Simulation summary

Task: estimate the r2SCAN meta-GGA result for Cu2ZnHfS4 (Pmn21) (remark: doubtful).
Answer: CBM effective mass 1.11 mₑ

Task: estimate the HISS result for Fe2Pt3Ni2 (I4mm).
Answer: magnetic moment 1.32 μ_B/atom

Q: What does BEEF-vdW give for HfSTe (Aem2)?
A: The average DOS within approximately ±0.2 eV of the Fermi level is 0.191 states/eV per atom.

Q: What does r2SCAN meta-GGA give for NbHf3 (Cmcm)?
A: The theoretical density is 12.35 g/cm3, the average distance from each atom to its closest neighbor is 2.955 angstrom, the lattice parameter a is 7.877 angstrom, the b is 9.213 angstrom, the c lattice constant is 4.656 angstrom and the average nearest-neighbor distance at the 8-coordinate Hf site is 3.053 angstrom.

Q: What does mBEEF give for BaSrPt2O6 (P3m1)?
A: The mh* (harmonic average over directions) is 2.402 mₑ.

Q: What does vdW-DF-cx give for AgCo3Rh (R3m)?
A: The magnetic moment is 1.13 μ_B/atom.

Task: estimate the r2SCAN+D3(BJ) result for C28H14S2 (P-1) (remark: doubtful: the cell isn't fully relaxed).
Answer: CBM effective mass 5.34 mₑ

Task: estimate the r2SCAN+D3(BJ) result for C11H15CuCl2N2O2 (P1).
Answer: theoretical density 1.788 g/cm3, average distance from each atom to its closest neighbor 1.202 angstrom, lattice parameter a 5.790 angstrom, b 6.151 angstrom, c lattice constant 9.617 angstrom and average nearest-neighbor distance at the 4-coordinate Cu site 2.040 angstrom

Task: estimate the SevenNet-0 (machine-learned potential) result for Fe5Ge2 (Ibam) (biaxially strained by +2% in the (001) plane).
Answer: cell volume per atom 12.8 Å3/atom

Q: What does HSE06 hybrid DFT give for HgAg2GeS2Te2 (Aem2)?
A: The calculated minimum direct band gap is 1.039 eV and the median of the energy distribution of optical transitions is 4.348 eV.

Task: estimate the SevenNet-0 (machine-learned potential) result for BiCoO (R-3m).
Answer: bulk modulus B0 32 GPa

Task: estimate the PET-OMat-S (machine-learned potential) result for Ti3Ni2Al (P4/mmm).
Answer: bulk modulus B0 128 GPa